In2PAs (R-3m) by GFN1-xTB (tight binding) -> volume 19.6 Å³/atom
Co1 Fe6 (C2/m), +0.8% biaxial strain in the (001) plane by PBE -> volume 11.6 Å³/atom
Ga1 In1 P1 Sb1 (R3m) by PBE -> volume 28.4 Å³/atom
Lu1 O8 Ta2 Y1 (P2), at 1.5 GPa by MACE-MPA-0+D3(BJ) (machine-learned potential) -> volume 12.0 Å³/atom